First-principles data

[DFT-PBEsol] amorphous phase of Ru54Ta36N10, melt-quench model (remark: a learned potential made the glass): typical distance from each N atom to its closest N neighbor = 2.86 Å, typical N-to-nearest-Ta distance = 2.07 Å, typical N-to-nearest-Ru distance = 2.13 Å, typical distance from each Ta atom to its closest Ta neighbor = 2.96 Å, typical Ta-to-nearest-Ru distance = 2.55 Å, typical distance from each Ru atom to its closest Ru neighbor = 2.58 Å
[ωB97M-V//ωB97X-D3(BJ)] gaseous W(CO)3(PH3), name: tricarbonyl(phosphine)tungsten: W(6s) character of the attached electron's orbital at the anion's equilibrium geometry = 21 %, W(5d) character of the attached electron's orbital at the anion's equilibrium geometry = 20 %, C(2p) character of the attached electron's orbital at the anion's equilibrium geometry = 18 %, P(3p) character of the attached electron's orbital at the anion's equilibrium geometry = 7 %, C(2s) character of the attached electron's orbital at the anion's equilibrium geometry = 6 %, O(2p) character of the attached electron's orbital at the anion's equilibrium geometry = 6 %
[LAK ΔSCF on r2SCAN geometries] amorphous InGaZnO4 generated with a cooling rate of 3 K/ps, In atom (neighbours O at 2.09, 2.11, 2.11, 2.16 and 2.39 Å; nearest metal Zn at 3.13 Å; 3.92 Å from the defect) at interstitial H (charge +1; as a hydroxyl; nearest metals Zn at 2.3 Å, Ga at 2.4 Å, Zn at 2.4 Å, In at 2.6 Å and Zn at 2.7 Å) (remark: not checked against measurements; a learned potential made the glass; without the cell's charged background, about 0.2 eV higher per unit of positive charge): XPS chemical shift ΔE_b of the In 3d level relative to its mean in the defect-free film = 0.37 eV
[PBE0-D3(BJ) on r2SCAN+rVV10 geometries] SrTiO3 glass, reaction Sr-O + H2O → Sr-OH + H-O of one molecule with one Sr-O bond, at the bond giving the lowest saddle point located (remark: barely checked against measurements; a learned potential made the glass; probably about 0.2 eV too low, to judge by coupled cluster on molecules; the search is unsure in glasses with a metal; the attacked bond doesn't fully break): barrier to reaction from the molecule's energetically most favourable state beside the bond = 0.03 eV
[scalar-relativistic PBE0] isolated Ar⁰–Hg⁰ atom pair, energy: CM frame, scattering: classical, potential: repulsive part, state: lowest found (remark: not checked against measurements): momentum-transfer cross section at 100 eV = 4.59 Å², momentum-transfer cross section at 300 eV = 2.79 Å², momentum-transfer cross section at 1000 eV = 1.52 Å², momentum-transfer cross section at 3000 eV = 0.782 Å²
[B3LYP-D4/C-PCM] the first transition state in the aqueous cleavage of the Si-N bond of Si(CH2SiH3)(OH)2-NHSiH3 (a cluster model of SiCN) by H3PO4, 3 further explicit waters, etchant at 1 mol/L, associative path; at this point: Si-O forms: internuclear distance of the scissile Si–N bond to the leaving group = 1.882 Å, modulus of the imaginary frequency ω_i = 39 cm^-1, length of the partially formed Si-O bond = 2.550 Å, ∠(forming bond, bond to LG) = 171 °
[HSE06 on r2SCAN geometries] amorphous InGaZnO_x (In/Ga/Zn molar ratio 1/3/2), Ga atom (bonded to 4 O; 2.77 Å from the defect) at an O vacancy (charge +2; the missing O was bonded to 1 In, 1 Ga and 1 Zn; nearest metals Zn at 1.7 Å, Ga at 2.0 Å, In at 2.3 Å, Ga at 2.6 Å and Ga at 2.8 Å) (remark: such values missed their lab check; a learned potential made the glass): ⁷¹Ga QCC (C_Q) = -18.6 MHz
[RPBE//rev-vdW-DF2] RuI3 in No. 59 (remark: not checked against measurements): Δ_fH at T = 298 K, harmonic, referenced to Ru(s) + I2(g) at p(I2) = 1 bar = -0.041 eV/atom
[DFT (r2SCAN)] amorphous InGaZnO_x (In/Ga/Zn molar ratio 4/1/1), In atom (bonded to 6 O; 2.56 Å from the defect) at interstitial H (charge -1; as a hydroxyl; nearest metals In at 2.3 Å, Zn at 2.4 Å, In at 2.6 Å, In at 2.7 Å and In at 3.4 Å) (remark: such values missed their lab check, which had only other elements; a learned potential made the glass; it may ionize in a larger cell; metals trap two of the electrons, and in HSE06 such forms are almost never as stable as charge +1; includes a lasting rearrangement of the glass; the sign means little, as η is near 1): C_Q(¹¹⁵In) = 235 MHz, electric field gradient asymmetry parameter = 0.90
[B2GP-PLYP-D3(BJ)//ωB97X-D3(BJ)] gaseous NiCpF, name: (cyclopentadienyl)fluoronickel (remark: the singlet is spin-contaminated, so the true gap is probably about twice this): singlet energy relative to the triplet (without ZPE) = 0.58 eV
[DFT (r2SCAN)] Ge (Fd-3m) with Te on 3.12% of the Ge sites (1.4×10²¹ cm⁻³), periodic array of neutral dopants, at the undoped r2SCAN lattice, no spin-orbit coupling, conduction band edge taken at L (remark: not checked against measurements): undoped-host Γ-valley offset E_Γ − E_c = -0.062 eV, doping-induced change in the conduction valley offset E_Γ − E_c = -0.010 eV, E_Δ − E_CBM (undoped, valley at k = 0.81 k_X) = 0.346 eV, dopant-induced change in the offset from the band edge of the conduction valley at 0.81 of the Γ–X line = -0.109 eV
[PBE0-D3(BJ)//ωB97X-D3(BJ)] electron-impact cracking of CrOF2 gas to CrOF⁺ + F + 2e⁻ (remark: not checked against measurements): 0 K thermochemical threshold energy = 14.23 eV
[ωB97X-D3(BJ)] gaseous GaBr3(SMe2), name: tribromo(dimethyl sulfide)gallium: Ga Hirshfeld charge = 0.30 e, lowest Br Hirshfeld atomic charge = -0.22 e, highest net charge on an individual bromine atom from Hirshfeld population analysis = -0.21 e, Hirshfeld charge on the dimethyl sulfide ligand = 0.34 e
[scalar-relativistic r2SCAN] isolated Sr⁰–Au⁰ atom pair, lowest-lying state found, rV(r)/(Z_1Z_2) in atomic units (remark: not checked against measurements): screening function Φ(R = 0.8 Å) = 0.0123, screening function Φ(R = 0.9 Å) = 0.00840, screening function Φ(R = 1 Å) = 0.00578, screening function Φ(R = 1.1 Å) = 0.00400, screening function Φ(R = 1.2 Å) = 0.00279, screening function Φ(R = 1.3 Å) = 0.00195
[PBEsol + Kubo-Greenwood] CuAl in No. 12, anti-site disordering, degree of long-range order η = 0.50, 1 for perfect order, 0 for a random alloy, no lattice vibrations, isotropic average (remark: not checked against measurements; not fully relaxed): residual resistivity ρ_0 = 38.3 μΩ cm
[HSE06 on r2SCAN+rVV10 geometries] B1-phase GaN with Hf occupying 6.25% of the cation sites and 2.08% of the cation sites vacant for charge compensation, zero stress, one Ga44Hf3N48 special quasirandom structure (SQS) (remark: not checked against measurements): valence band offset relative to the wurtzite phase (anion-aligned) = -0.72 eV, lowest unoccupied level relative to that of the wurtzite phase, aligned at the anions = -1.01 eV
[r2SCAN + T-matrix and Boltzmann transport] 3C-SiC in No. 216, Sc_{C} center, charge state +1, off-site Sc (interstitial–vacancy-like), free-carrier scattering neglected, defect concentration 1×10²⁰ cm⁻³ (remark: this method missed its lab check on dopants that give free carriers; may not be converged in the phonon mesh): lattice thermal conductivity κ_L at 300 K in the mass-only approximation for defect scattering = 316 W/(m K)
[ωB97M-V//ωB97X-D3(BJ)] the gas-phase dissociative ionization e⁻ + Si(CH2SiMe3)Cl3 → SiCl3 + CH2SiMe3⁺ (rearranged) + 2 e⁻ (remark: not checked against measurements): 0 K thermochemical threshold energy = 10.49 eV
[DFT-PBEsol] rutile TiO2 with 1 Ti replaced by Mg and 1 oxygen vacancy in a supercell of 8 formula units, film orientation: (110), biaxial strain: 0%, space group: Cm, configuration: lowest in energy found, axes: ideal rutile cell with a ≤ b (remark: not checked against measurements; for one orientation of the dopants): a-axis length = 4.610 Å, lattice parameter b = 4.610 Å, lattice constant c = 2.974 Å, volume per formula unit = 31.59 Å3, maximum deviation of the cell angles from 90° = 1.6 °
[optB88-vdW//r2SCAN+rVV10] amorphous HfO2 surface with an OH density of 6.7 nm⁻², reaction O-H* + HfCp2Me2 → O-Hf(C5H5)Me2* + CpH (HfCp2Me2 = bis(cyclopentadienyl)dimethylhafnium) at a full inhibitor layer of (dimethylamino)trimethylsilane (bound by SiMe3(NMe2) + H* → SiC3H9* + C2H7N; 2.5 per nm²), less one molecule per cell,, 1.19 nm² surface unit cell (remark: not checked against measurements; one patch of a glass that a learned potential made): energy change of reaction from isolated reactants to adsorbed products = -1.40 eV, ΔE_r for non-interacting reactants going to non-interacting products = -0.87 eV
[transition-state theory on rev-vdW-DF2//r2SCAN+rVV10] amorphous Al2O3 surface with an OH density of 7.2 nm⁻², MoO2Cl2 adsorbed on a full inhibitor layer of iodoethane (bound by EtI + H* → C2H5* + HI; 4.5 per nm²), 1.11 nm² surface unit cell (remark: not checked against measurements; one patch of a glass that a learned potential made; the slab has a lower form; with estimated vibrations): Arrhenius activation energy for molecular desorption (400 °C) = 0.77 eV, lg(k_des/s⁻¹), molecular desorption, T = 250 °C = 10.7, lg(k_des/s⁻¹), molecular desorption, T = 400 °C = 12.3
[PBE0-D3(BJ)] gaseous PH2(OH): P-H internuclear separation (center-ligand) = 1.422 Å, P-O internuclear separation (center-ligand) = 1.657 Å, IAO atomic charge at the P centre = 0.45 e, Bader charge of the central P atom = 1.80 e
[r2SCAN+rVV10] initially bare RuAl(110), after adsorbing 8.0 S per nm², reaction H2S(g) → S(surface) + H2(g), 1.00 nm² cell (remark: this method missed its lab check; r2SCAN+rVV10's magnetism here may be an artefact): coverage-averaged reaction energy, 0 → this coverage = -2.03 eV
[ωB97M-V//ωB97X-D3(BJ)] gas-phase dissociation AlMe(OSiMe3) → Al(OSiMe3) + CH3 (remark: not checked against measurements): bond dissociation energy (BDE) at 0 K = 1.25 eV